First-principles data

Calculations on the reaction [C5H7O2]* + TiCl4 → Cl* + [C5H7O2]TiCl3 at a full inhibitor layer of acetylacetone (enol) (bound by Hacac + NH2* → C5H7O2* + NH3; 3.4 per nm²), less one molecule per cell, on amorphous Si3N4 with 4.3 NH2 and 4.3 NH per nm² (1.16 nm² cell) with r2SCAN+rVV10 (remark: one patch of a glass that a learned potential made; the slab has a lower form) yield a reacting Ti–O bond distance at the saddle point of 2.12 Å, a reacting Cl–Si bond distance at the saddle point of 2.61 Å, a reacting Ti–Cl bond distance at the saddle point of 2.46 Å and a reacting O–Si bond distance at the saddle point of 2.15 Å.